{"compound": "Be2SiCN4", "space_group": "I2_12_12_1", "method": "PET-MAD-S 1.6 (machine-learned potential)", "elastic Debye temperature θ_D [K]": 1309}